| Crystal | Case | Method | Remark | σ_ion (total, electron impact, 200 eV) [Å²] | σ_ion (total, electron impact, 500 eV) [Å²] | σ_ion (total, electron impact, 1000 eV) [Å²] |
|---|---|---|---|---|---|---|
| gaseous AlFCl2 | name: dichlorofluoroaluminium | binary-encounter-Bethe (BEB) theory on Hartree-Fock orbitals with an ωB97M-V threshold | not checked against measurements | 7.02 | 4.16 | 2.53 |
| gaseous RuO3F2 | name: difluorotrioxoruthenium | binary-encounter-Bethe (BEB) theory on Hartree-Fock orbitals with an ωB97M-V threshold | not checked against measurements; its ionization threshold is unsure; Hartree-Fock's electronic state may differ from DFT's; spin-contaminated | 7.91 | 5.30 | 3.39 |
| gaseous GeF3Br | name: bromotrifluorogermane | binary-encounter-Bethe (BEB) theory on Hartree-Fock orbitals with an ωB97M-V threshold | not checked against measurements | 7.15 | 4.50 | 2.81 |
| gaseous BF3(NHMe2) | name: (dimethylamine)trifluoroboron | binary-encounter-Bethe (BEB) theory on Hartree-Fock orbitals with an ωB97M-V threshold | not checked against measurements; its ionization threshold is unsure | 9.84 | 6.26 | 3.93 |
| gaseous AsO2Cl | name: chlorodioxoarsenic | binary-encounter-Bethe (BEB) theory on Hartree-Fock orbitals with an ωB97M-V threshold | not checked against measurements | 6.57 | 4.00 | 2.46 |
| gaseous ZrF3(OH) | name: trifluoro(hydroxo)zirconium | binary-encounter-Bethe (BEB) theory on Hartree-Fock orbitals with an ωB97M-V threshold | not checked against measurements; Hartree-Fock's electronic state may differ from DFT's | 7.27 | 4.80 | 3.05 |
| gaseous RuF5 | name: ruthenium pentafluoride | binary-encounter-Bethe (BEB) theory on Hartree-Fock orbitals with an ωB97M-V threshold | not checked against measurements; its ionization threshold is unsure; Hartree-Fock's electronic state may differ from DFT's | 7.72 | 5.29 | 3.42 |
| gaseous c-C4F8O | name: octafluorotetrahydrofuran | binary-encounter-Bethe (BEB) theory on Hartree-Fock orbitals with an ωB97M-V threshold | not checked against measurements; its ionization threshold is unsure | 12.4 | 8.45 | 5.45 |
| gaseous InF2(OH) | name: difluoro(hydroxo)indium | binary-encounter-Bethe (BEB) theory on Hartree-Fock orbitals with an ωB97M-V threshold | not checked against measurements | 6.56 | 4.41 | 2.83 |
| gaseous SiF(OH)3 | name: fluorotrihydroxysilane | binary-encounter-Bethe (BEB) theory on Hartree-Fock orbitals with an ωB97M-V threshold | not checked against measurements | 7.15 | 4.57 | 2.87 |
| gaseous SiFCl3 | name: trichlorofluorosilane | binary-encounter-Bethe (BEB) theory on Hartree-Fock orbitals with an ωB97M-V threshold | not checked against measurements | 9.10 | 5.39 | 3.27 |
| gaseous OF2 | name: oxygen difluoride | binary-encounter-Bethe (BEB) theory on Hartree-Fock orbitals with an ωB97M-V threshold | not checked against measurements | 3.35 | 2.28 | 1.47 |